According to SevenNet-0 (machine-learned potential), Ag$_{2}$InGaSe$_{4}$ (I$\bar{4}$) has a maximum phonon frequency at Γ (simulation cell) of 208.6 cm-1 and an energy relative to the composition-weighted average of AgGaSe$_{2}$ and AgInSe$_{2}$ in their I$\bar{4}$2d forms of 1.152 meV per atom.

At the PET-OMat-S (machine-learned potential) level, CuAu-I-type Ga$_{2}$SbAs shows a maximum phonon frequency at Γ (simulation cell) of 230.9 cm-1 and an energy relative to the composition-weighted average of GaAs and GaSb in their F$\bar{4}$3m forms of 26.68 meV per atom.